Q: What does r²SCAN molecular dynamics give for the recoil ejection of TiO2 from the surface of TiN(100) in which 2.8 N per nm² have been replaced by O, from an initially bare slab (outward-normal kick to the whole TiO$_{2}$ group incl. shared ligands, 3 Ti-N and 8 O-Ti bonds to the surface, Ti 0.22 Å below the highest atom, 0.71 nm² cell, 0 K) (remark: not checked against measurements)?
A: The outward kinetic energy left to the TiO2 once it has escaped (estimated after a recoil of 16.18 eV) is 0.13 eV and the outward kinetic energy left to the TiO2 once it has escaped (estimated after a recoil of 23.2 eV) is 8.24 eV.